At the DFT (PBEsol) level, TiO2 (anatase) ((101) film biaxially strained by +3%, C2/m structure, indexed on the parent anatase cell, single domain, clamped at constant strain, 0 K) (remark: the same calculation in r2SCAN+rVV10 missed its lab check) shows a permittivity between fields of ±1 MV/cm (normal to the film) of 46.5, a polarization induced by 1 MV/cm (normal to the film) of 4.03 μC/cm² and an energy density stored at 1 MV/cm (normal to the film) of 2.01 J/cm³. According to DFT-LDA, a (110)-oriented rock-salt MgO/CaO superlattice (1/1 cation monolayers per period, no external stress, P4/mmm phase, a ≤ b in pseudocubic notation) (remark: not checked against measurements) has a lattice constant a of 4.490 Å, a lattice constant b of 4.490 Å, a lattice constant c of 4.485 Å and a volume per formula unit of 22.60 Å³. According to ωB97M-V/SMD//B3LYP-D4, the second transition state in the aqueous cleavage of the Si-C bond of Si(OH)3-CH(SiH3)2 (a cluster model of SiC or SiCO) by HF (3 further explicit waters, etchant at 1 mol/L, associative path; at this point: Si-C breaks and 2 H transfers) has a Si-C Wiberg bond order (bond to the leaving group) of 0.13, an intrinsic atomic orbital charge on the central Si of 1.97 e and an intrinsic atomic orbital charge on the leaving C of -1.39 e. At the r2SCAN meta-GGA level, H_i–Fe_Ga in alpha-gallium(III) nitride (charge state 0, Cs symmetry) shows a bond length H-N (at the defect) of 1.030 Å and a net spin moment of 4 μB. According to r²SCAN+rVV10, wurtzite-type GaN with strontium substituted on 8.33% and silicon on 8.33% of the cation sites (σ = 0, monodomain, single SQS configuration, Ga40Sr4Si4N48) (remark: not checked against measurements) has a piezoelectric constant e33 of 1.01 C/m², a piezoelectric constant e31 of -0.33 C/m², a piezoelectric constant e15 of -0.35 C/m² and a piezoelectric constant e31,f of a clamped film of -0.65 C/m². According to optB88-vdW//rev-vdW-DF2, CH2CCCCH2 adsorbed on Ru/Si-terminated CsCl-type RuSi(110) (remark: the same calculation in rev-vdW-DF2 missed its lab check on binding energies) has a harmonic free energy of adsorption at 10 Pa (200 °C) of -0.79 eV, a harmonic free energy of adsorption at 10 Pa (300 °C) of -0.48 eV and a harmonic free energy of adsorption at 10 Pa (400 °C) of -0.18 eV. At the PBEsol + Landauer transport level, the Σ11 (332)[1-10] symmetric tilt grain boundary in CsCl-type IrAl (remark: the same calculation in r2SCAN missed its lab check on pure metals' clean boundaries; may not be converged) shows a specific resistance of 11.5 fΩ m², a mean electron reflection probability of 78.9 % and a Landauer conductance per area of 0.06874 ×10¹⁵ S/m². At the PBEsol on HSE06 geometries level, the Zn_Ga defect in monoclinic IGZO (P2/m, #10) (Ga and Zn ordered in rows, charge +1, spin 1, about Cs symmetry, nucleus: In with 6 O at 2.14 to 2.24 Å, 3.28 Å from the atom with the most spin, mean of 2 alike) shows a quadrupole coupling eQVzz/h of ¹¹⁵In of 147 MHz and a net spin on the atom (in its Voronoi cell) of -0.001 electrons. At the rev-vdW-DF2 level, BiI3 (solid) (layered R-3 structure, 2 f.u. per primitive cell) shows a density of 5.630 g/cm³, a lattice constant a of 7.592 Å, a lattice constant c of 20.908 Å and a lowest optical phonon wavenumber at Γ of 31 cm-1. At the RPBE on r²SCAN geometries level, dissolved Pt in TaSi2 (P6222) (rich limits set by the pure elements or spontaneous vacancies, ignoring other compounds) (remark: not checked against measurements) shows an equilibrium activation energy of diffusion as an interstitial, from its most stable site (Ta-rich) of 4.54 eV and an equilibrium activation energy of diffusion as an interstitial, from its most stable site (Si-rich) of 3.87 eV. According to r²SCAN+rVV10 with PBEsol's Born charges and ε∞, the perovskite phase of BaTiO3 ((001) film, 0% epitaxial strain, R3m phase, pseudocubic a ≤ b, monodomain, at constant strain and T = 0 K) (remark: this method missed its lab check; the cell is polar, so this may be a frozen ferroelectric's response) has a permittivity between fields of ±1 MV/cm (normal to the film) of 52.3, a polarization induced by 1 MV/cm (normal to the film, in the stiffer sense) of 3.69 μC/cm² and an energy density stored at 1 MV/cm (normal to the film, in the stiffer sense) of 1.77 J/cm³. At the r2SCAN meta-GGA level, the Σ55 (756)[11-2] symmetric tilt grain boundary in fcc Ir shows a radius of the largest interstitial hole, to the nearest nucleus of 2.22 Å.